Computed values

crystal	system	theory	remark	transition-state energy relative to the isolated neutral site and gas-phase H2O [eV]
a regular Si-O bond near the interface of orthorhombic Hf0.5Zr0.5O2(100) on amorphous SiO2	0.6 Å into the amorphous SiO2 from interface 1, total charge 0, reaction: among the atoms of Si-O + H2O, a step that breaks Hf-O, Hf-O and O-H and forms Hf-O and O-H	HISS	one path at one site in one model; a more direct path may be much lower; not checked against measurements	0.99